DFT-PBEsol gives the (001) face of AuCd-type IrMo (9.6 Å thin film) a specific surface energy of 2.83 J/m².